Within HSE06 on r²SCAN geometries, an O atom (bonded to 1 In and 2 Ga; to 2 In and 2 Ga without the defect; 2.56 Å from the defect) at an O vacancy holding two H (charge 0; as two H on metals; the missing O was bonded to 2 In, 1 Ga and 1 Zn; nearest metals Ga at 1.7 Å, Zn at 2.1 Å, In at 2.5 Å, In at 2.8 Å and Ga at 2.9 Å) in low-density amorphous InGaZnO4 (5.53 g/cm³) (remark: such values missed their lab check; a learned potential made the glass) is found to have a ¹⁷O quadrupolar coupling constant C_Q of -3.12 MHz.